Computed values

Task: estimate the transition-state theory on r2SCAN+rVV10 (no better than guessing on published processes) result for the initial uptake of tetrakis(dimethylamido)hafnium after the inhibitor 3-hexyne (100 Pa; a full layer wherever it stays) on bare Mo(110) versus amorphous HfO2 with 6.7 OH per nm² (precursor at 10 Pa) (remark: this method missed its lab check on sticking probabilities; first steps on ideal surfaces, not a film's selectivity; one patch of a glass that a learned potential made; this approach missed its lab check on selectivity; uptake on Mo(110) is rough).
Answer: log10 of the relative uptake rate on Mo(110) versus HfO2 at 150 °C -26.7, log10 of the relative uptake rate on Mo(110) versus HfO2 at 250 °C -23.5 and log10 of the relative uptake rate on Mo(110) versus HfO2 at 350 °C -21.3